amorphous solid Co20Si80, melt-quenched; PBEsol (remark: not fully relaxed; a learned potential made the glass); electronic density of states at the Fermi energy 0.34 states/(eV atom)
Mo on Pd's site in amorphous Pd80Si20, mean over sites; r2SCAN (remark: a learned potential made the glass); net Bader charge of Mo 0.83 e; Bader volume of Mo 14.0 Å³; local magnetic moment of Mo 0.2 μ_B; d_min(Mo–X), X = any neighbouring atom 2.50 Å
reduced-density amorphous InGaZnO4 (ρ = 4.75 g cm⁻³), O atom (neighbours Ga at 1.82 Å (which has 4 O), Ga at 1.83 Å (4 O); 3.11 Å from the defect) at an O vacancy (charge 0; the missing O was bonded to 2 In, 1 Ga and 1 Zn; nearest metals Ga at 2.0 Å, Zn at 2.5 Å, In at 2.6 Å, In at 2.9 Å and Zn at 3.3 Å); r2SCAN (remark: such values missed their lab check; a learned potential made the glass); electric quadrupole coupling constant C_Q of the O-17 nucleus -5.73 MHz; η (EFG) 0.56
an isolated pair of neutral Ca and Cs atoms, lowest electronic state found, relative to the separate atoms; scalar-relativistic ωB97M-V (remark: not checked against measurements); interaction energy ΔE_int at 3.25 Å 0.793 eV; interaction energy ΔE_int at 3.5 Å 0.398 eV; interaction energy ΔE_int at 3.75 Å 0.146 eV; interaction energy ΔE_int at 4 Å 0.000 eV
isolated neutral He–Cl diatomic system, lowest electronic state found, relative to the separate atoms; scalar-relativistic MP2 (remark: not checked against measurements); interaction energy ΔE_int at 0.25 Å 579.4 eV; interaction energy ΔE_int at 0.3 Å 411.8 eV; interaction energy ΔE_int at 0.35 Å 299.0 eV; interaction energy ΔE_int at 0.4 Å 219.0 eV; interaction energy ΔE_int at 0.45 Å 161.4 eV; interaction energy ΔE_int at 0.5 Å 119.7 eV
fluorinated (-111) surface of monoclinic HfO2 with 18.3 F atoms per nm², ligand transfer F* + BCl3 → Cl* + BFCl2, which hands Cl to a top Hf atom (originally bonded to 5 F and 3 O; already with 2 Cl in place of as many F; already 2.8 Å from its original site), 1.31 nm² cell; RPBE//r2SCAN+rVV10 (remark: r2SCAN+rVV10 missed its lab check on barriers; a higher saddle may lie on the way; other bonds change too; the saddle covers only a later part of the step; the starting surface has a lower form; the surface is metastable, as it has a lower form); ΔETS (relative to the separated reactants) 0.97 eV
Al(N(CH3)2)(CH3)(ads) on Al3Ta(110) with outermost Al layer; RPBE//rev-vdW-DF2 (remark: the same calculation in rev-vdW-DF2 missed its lab check); formation energy w.r.t. Al(s) + CH4(g) + NH3(g) + H2(g) 2.07 eV
aqueous cleavage of the Ga-O bond of [Ga(OH)3-OSi(OH)3]⁻ (a cluster model of a silicate of Ga) by HF with H3O⁺, 3 further explicit waters, etchant at 1 mol/L, its parts already together, a path on which the metal first binds the new group; r2SCAN-D4/SMD//B3LYP-D4 (remark: this method missed its lab check; includes the metal's uptake of water; the metal may hold too few waters; forms with a further bridge, which can be much lower, were left out); G_rel of the reactant complex (RC) at 25 °C, with the infinitely separated reactants set to zero -47.1 kJ mol⁻¹; Gibbs free energy of the first transition state (Ga-F bond formation) relative to the separated reactants at 25 °C -22.3 kJ mol⁻¹; ΔG for forming the first intermediate, with the bond unbroken and a new non-water ligand on the metal, from the separate reactants at 25 °C -58.5 kJ mol⁻¹; G_rel of the 2nd TS (H transfer, 25 °C, reference: reactants at infinite separation) -53.3 kJ mol⁻¹; second-intermediate free energy referenced to the free reactants (bond not yet broken, entering group other than water bonded to the metal, 25 °C) -50.0 kJ mol⁻¹; Gibbs free energy of TS3 (Ga-O bond cleavage) relative to the separated reactants at 25 °C -32.6 kJ mol⁻¹
Rh [Fm-3m], Sc on Rh's site at the top of the slip by 1/6[11-2] on (111); r2SCAN; Q_Bader(Sc), site nearest the fault plane 1.58 e; distance between scandium and its closest atom, for Sc on the site nearest the fault plane 2.655 Å; net atomic charge of Sc from Bader analysis, far from the fault 1.57 e; distance between Sc and its closest neighboring atom, far from the fault 2.702 Å; relaxation volume at a bulk-like site far from the fault plane 4.0 Å³
amorphous In-Ga-Zn-O (In:Ga:Zn = 3:1:2), H atom (of a hydroxyl; nearest O at 0.967 and 2.26 Å; its O has Zn at 2.01 Å (which has 6 O), In at 2.18 Å (5 O), In at 2.36 Å (6 O)) at interstitial H (charge +1; as a hydroxyl; nearest metals Zn at 2.4 Å, In at 2.5 Å, Ga at 2.6 Å, Ga at 2.9 Å and In at 2.9 Å); r2SCAN (remark: such values missed their lab check, which had only other elements; a learned potential made the glass; includes a lasting rearrangement of the glass); ²H NMR quadrupolar coupling parameter C_Q 0.298 MHz; η (EFG) 0.05
amorphous Al2O3 with 7.2 OH per nm², (dimethylamino)dimethyl(3,3,3-trifluoropropyl)silane adsorbed, 1.11 nm² cell; rev-vdW-DF2//r2SCAN+rVV10 (remark: not checked against measurements; one patch of a glass that a learned potential made; the slab has a lower form); molecular ΔE_ads (negative for binding) -1.22 eV
titanium trialuminide (Al3Ti) [I4/mmm], (100) surface plane, axes: 3.8 × 3.8 × 8.6 Å; rev-vdW-DF2 (remark: not checked against measurements); surface energy γ 1.95 J/m2
CH3O_ads on molybdenum (110); rev-vdW-DF2; minimum adsorbate–surface O–Mo distance 2.13 Å; d_C–H of the adsorbed species 1.10 Å; d_C–O of the adsorbed species 1.45 Å
the aqueous reaction HBr + GaCl2(NH2)(H2O) → NH3 + GaBrCl2(H2O), undissociated molecules at 1 mol/L in pure water, no explicit solvent; ωB97M-V/SMD//B3LYP-D4 (remark: checked against only a few measurements); ΔrG(25 °C) -14.8 kJ mol⁻¹; electronic energy of reaction -20.6 kJ mol⁻¹
α-cristobalite SiO2(101) with 4.9 NH2 per nm², band of the antisymmetric Hf-Cl stretch of Cl bonded to Hf (one mode per cell) at the reacting site after the step N-H* + HfCl4 → N-HfCl3* + HCl, 1.6 nm² cell; r2SCAN+rVV10 (remark: such values missed their lab check in r2SCAN+rVV10; one of several forms of this termination; the product may have lower forms; less sure, as it couples to atoms that were held); harmonic vibrational wavenumber ν̃ 316 cm^-1; harmonic wavenumber ν̃ of the deuterated analogue (D instead of H) 314 cm^-1
cobalt monosilicide (CoSi) [P213], substrate-free layer, 1.27 nm thick, parallel to the (111) plane, 20 atomic layers, unlike faces with the top one Co-terminated and cut 0.71 Å above the next Si layer; PBEsol on rescaled r2SCAN geometries (remark: this method missed its lab check on elements' work functions); average work function of the top and bottom surfaces 4.91 eV
gas-phase dissociative ionization e⁻ + AsH2(SMe) → AsH2 + SMe⁺ + 2 e⁻; B2GP-PLYP-D3(BJ)//ωB97X-D3(BJ) (remark: not checked against measurements); thermodynamic threshold energy at 0 K 11.54 eV
unsupported 2-cation-layer Hf0.5Zr0.5O2 (100) slab cleaved from the centrosymmetric orthorhombic Pbcn phase, indexed on a 4.9 × 5.7 × 5.2 Å cell, Hf and Zr in alternate planes, bare; r2SCAN+rVV10 (remark: not checked against measurements; the film left that phase as it relaxed, and what it became depends on the search); surface excess energy per unit area relative to the parent crystal, averaged over both sides 1.533 J/m2; ΔE vs. bulk monoclinic (P21/c) 1551.4 meV per cation; magnitude of the vacuum-level step across the film 0.00 eV
Si0.5Ge0.5(100)-(2×1), with one H on each dimer atom, band of the antisymmetric Hf-N stretch of N bonded to two C and Hf (mixed with the rock of CH3 bonded to N; 2 modes per cell) at the reacting site after the step Si-H* + Hf(NMe2)4 → Si-Hf(NMe2)3* + HNMe2, 1.2 nm² cell; r2SCAN+rVV10 (remark: not checked against measurements; this method's intensities are noisy on Si and Ge, and weak ones by twofold or more; one random arrangement of the alloy; the product may have lower forms); IIR per cell (E ⊥ surface) 0.3 km/mol
Ta [Im-3m], in biaxial tension in (110), equal strains in the plane, free along its normal; PBEsol (remark: not checked against measurements; in r2SCAN an instability sets in before the peak); ideal biaxial strength (first maximum of the true stress) 16.2 GPa; engineering strain at the ideal biaxial strength 12 %
amorphous In-Zn oxide (In:Zn = 1:1), O atom (bonded to 3 In and 1 Zn; 3.34 Å from the defect) at an O vacancy holding one H (charge +1; as H on metal; the missing O was bonded to 1 In and 3 Zn; nearest metals Zn at 1.7 Å, In at 2.2 Å, Zn at 2.4 Å, Zn at 2.5 Å and In at 3.3 Å); r2SCAN (remark: such values missed their lab check; a learned potential made the glass); electric quadrupole coupling constant C_Q of the O-17 nucleus -2.64 MHz; η (EFG) 0.53
gaseous Mo(NH2)3, name: triamidomolybdenum; B2GP-PLYP-D3(BJ)//ωB97X-D3(BJ) (remark: not checked against measurements; spin-contaminated); adiabatic electron affinity 0.15 eV; anion VDE 0.12 eV
Si(111) with a full monolayer of atomic H in atop positions, ordered monolayer of the alkene C12H7F17 (Si-H* + R-CH=CH2 → Si-CH2CH2R*, R = 1H,1H,2H,2H-perfluorodecyl), 2.23 molecules per nm², 2 per cell; r2SCAN+rVV10 on rev-vdW-DF2 geometries (remark: not checked against measurements); energy change per molecule on reaction of the gas with the uncoated surface (negative if energy is released) -2.22 eV
O vacancy near the interface of HfO2/SiO2 on Si(001) (model 2), 0.8 Å into the amorphous SiO2 from interface 1, the upper (001) face of Si against SiO2, total charge 0, reaction: Si-Si + H2O → Si-OH + H-Si; r2SCAN+rVV10 + transition-state theory with a kT/h prefactor (remark: one path at one site in one model; not checked against measurements); common logarithm of the forward rate coefficient in s⁻¹, with zero-point correction, at 125 °C 0.2; common logarithm of the forward rate coefficient in s⁻¹, with zero-point correction, at 400 °C 5.6; log10(k_rev/s⁻¹) with zero-point energy correction at 125 °C -22.6; log10(k_rev/s⁻¹) with zero-point energy correction at 400 °C -7.8
the reaction CH3NH2* → CH3NH* + H* on W(110); r2SCAN+rVV10//rev-vdW-DF2 (remark: not checked against measurements); surface reaction energy ΔE, each adsorbate in its own cell -0.96 eV
adsorbed RuO on Ru(0001) with preadsorbed B at 23.6 atoms/nm², 1.02 nm² cell; rev-vdW-DF2 (remark: this method missed its lab check on clean surfaces; the surface itself rearranges; the layer has a lower arrangement that the search missed; the search may have missed a lower arrangement of the layer); formation energy relative to Ru(s), H2O(g) and H2(g) -0.82 eV; ΔΔE_ads vs. clean surface (positive = weaker binding) -2.04 eV
platinum (Pt) [Fm-3m], isolated [111] wire in vacuum, 0.44 nm in diameter,, 7 atoms per repeat; PBEsol; largest local magnetic moment on any atom 0.76 μ_B; minimum local magnetic moment (negative if antiparallel to the largest) 0.21 μ_B; net magnetic moment per 7-atom cell (sum of atomic moments) 4.77 μ_B
V_O + 2 H near the a-HfO2/a-InGa3Zn2O8 interface, 0.1 Å into the amorphous HfO2 from interface 2; HSE06 (remark: one site in one model; the passivant doesn't stay bonded at the defect; this method missed its lab check); isotropic 67Zn hyperfine splitting constant of the atom bearing the most spin density, in the +3 charge state 479.6 MHz
single N-for-O substitution in amorphous-phase In2O3, at an O site originally bonded to In at 2.12 Å, In at 2.15 Å, In at 2.17 Å, In at 2.47 Å, Fermi level at the conduction band minimum, against ½N2 and ½O2; r2SCAN (remark: a learned potential made the glass; not checked against measurements, and a related check on crystals missed; a single hole may be bound too weakly; one site in one model); E_f (q = 0) 4.60 eV
(Mg, V)-codoped w-AlN with Mg on 4.17% and V on 2.08% of cation sites, stress-free, one quasi-random Al45Mg2VN48 cell; r2SCAN (remark: the same calculation in HSE06 missed its lab check); computed bandgap energy (counting any defect levels) 1.82 eV
the gas-phase ion-pair formation e⁻ + AlCl(NH3) → Al(NH3)⁺ + Cl⁻ + e⁻; ωB97M-V//ωB97X-D3(BJ) (remark: not checked against measurements); thermodynamic threshold energy at 0 K 6.39 eV
vacancy-compensated Mg-doped Pca2₁ HfO2, Mg on 3.12% of cation sites and vacancies on 1.56% of O sites, (001) film at +1% biaxial strain, one quasi-random Hf31MgO63 cell, lowest unconstrained path found for polarization reversal in 32 formula units; HSE06 on r2SCAN+rVV10 geometries; computed bandgap energy (at the transition state) 5.73 eV